monoclinic BaV2O6 (barium metavanadate) (P21/c), (010)-oriented surface, thickness t = 10.6 Å / HSE / electron affinity: 3.91 eV
rutile tin dioxide (P42/mnm), (101)-oriented surface, thickness t = 8.0 Å / SCAN / electron affinity: 6.32 eV; vs lab value: SnO2 (P42/mnm): electron affinity 4.8 eV
orthorhombic Ge9C (Imm2), (100)-oriented surface, thickness t = 3.8 Å / HSE / electron affinity: 4.10 eV
Hg3SSe2 (Cc), (010) surface, 19.3 Å film / r²SCAN / electron affinity: 5.28 eV
rhombohedral LuH2Br (R-3m), sheet, 1L nanosheet / rVV10 / electron affinity: 3.28 eV
monoclinic Sr2V2O7 (strontium pyrovanadate) (C2/m), (110)-oriented surface, thickness t = 5.9 Å / HSE / electron affinity: 2.21 eV
ordered Hg0.5Zn0.5S, (110) film, ca. 8 Å thick, in the ordered crystal's own setting, outermost S sites occupied by Se / GGA-PBEsol / electron affinity: 4.29 eV
tetragonal NiBiO4 (I41md), (110)-oriented surface, thickness t = 4.7 Å / HSE / electron affinity: 6.28 eV
tetragonal Ba2UCuO6 (I4/m), (100)-oriented surface, thickness t = 5.7 Å / r²SCAN / electron affinity: 3.44 eV
tetragonal Ge3Si2C (I-4m2), (100)-oriented surface, H-passivated thin film, t = 7.4 Å / GGA-PBEsol / electron affinity: 3.71 eV
ZrBrCl, selenium substituting for chlorine in a sheet, Se doping level: 8.33% / GGA-PBEsol (remark: doubtful) / electron affinity: 4.35 eV
PbCdBr2I2 (C2/m), sheet, 3 layers / r2SCAN+rVV10 / electron affinity: 3.71 eV